ordered In0.5Ga0.5Te (No. 123), external pressure of 3 GPa / DFT (PBEsol) / volume 25.7 Å3/atom
La6SSb3Se2 (No. 12), uniaxial strain ∥ [010]: -1.5% / r2SCAN meta-GGA / N(E) within ~0.4 eV of E_F 0.443 states/eV per atom / E(ε) − E(0) 3.489 meV per atom / uniaxial tensile stress (negative in compression) -2.455 GPa